dissociative electron attachment to gas-phase MoBr2(CO)4 yielding MoBr(CO)4⁻ + Br by PBE0-D3(BJ)//ωB97X-D3(BJ) (remark: not checked against measurements) -> thermodynamic energy threshold E_thr at 0 K -1.00 eV